Simulation summary

| formula | case | functional | remark | stable charge state across the Al₀.₂₅Ga₀.₇₅N band gap [e] |
|---|---|---|---|---|
| an N dangling bond (backed by three Ga) with O in place of the N near the interface of SiO2 on the polar faces of Al0.25Ga0.75N | 1.1 Å into the Al0.25Ga0.75N from interface 2, the N face, (000-1), of Al0.25Ga0.75N against SiO2 | hybrid DFT (HSE06) | one site in one model; shallow levels aren't counted | 0.00 |